1. O at the Σ3 (112)[1-10] symmetric tilt grain boundary in bcc W, most stable site, one solute atom per 0.74 nm²: DFT (r2SCAN) shortest O-W distance from the solute 2.03 Å, Bader charge of the O solute -1.34 e, Voronoi volume of the O solute 10.0 Å³